Computed values

RPA@r²SCAN gives TaV2C2 (Immm) a formation energy per atom of -0.6 eV per atom.
HSE06+D3 predicts that C14H12Cl6Si2 (P-1) (under 0.5 GPa) has a d_max from H to its first coordination shell of 1.096 Å and a dilatation ΔV/V of -4.747 %.
mTASK gives SrFe2S6 (P-31m) a density of states N(E) averaged over approximately E_F ± 0.2 eV of 0.329 states/eV per atom.
HISS gives Al3 Co5 (P3m1) (lattice fixed to that of Cu5Al3) a density of states N(E) averaged over approximately E_F ± 0.2 eV of 0.212 states/eV per atom, a spin polarization around the Fermi energy of 16.02 % and a maximum local spin moment of 2.370 μ_B.
HSE06 hybrid DFT predicts that Ca1 Co2 P2 (I4/mmm) has a magnetic moment per atom of 0.3 μB per atom.
LAK gives Cs2TeCl4Br2 (I4/mmm) a CBM effective mass of 0.53 m₀.
MACE-MPA-0 (machine-learned potential) predicts that Co2 Ir1 Pt2 (P4/n) has a lowest optical-branch frequency at the BZ center (negative for an imaginary mode) of 71.58 cm⁻¹.
DFT (PBEsol) predicts that Li4Sr4As3P (Pm) (at 1 GPa) has a mean atomic volume of 22 Å³/atom.
optB88-vdW predicts that Bi9 Cd4 Sr9 (Pbam) has a mean atomic volume of 36 Å³/atom.
r2SCAN meta-GGA predicts that Fe2 Sn1 (P-3m1) (AFM, alternating (11-20) planes) has a theoretical energy band gap of 0.0 eV.
r2SCAN meta-GGA predicts that Cr2 Mo1 N2 Nb1 (P4mm) ((001) in-plane biaxial strain of -1.5%) has a lattice parameter along the a axis of 2.938 Å, a unit cell dimension c of 7.367 Å, a mass per unit volume of 8.380 g/cm3, a ⟨d_NN⟩ of 2.062 Å, a smallest first-neighbour distance of nitrogen of 1.994 Å and a d_max from N to its first coordination shell of 2.338 Å.
DFT (PBEsol) gives Fe1 Ni14 Pt1 (Amm2) ((100) in-plane biaxial strain of -0.75%) a lattice parameter along the a axis of 8.133 Å, a cell length b of 4.935 Å, a unit cell dimension c of 8.527 Å, a mass per unit volume of 10.41 g/cm3, a ⟨d_NN⟩ of 2.446 Å and a smallest first-neighbour distance of iron of 2.455 Å.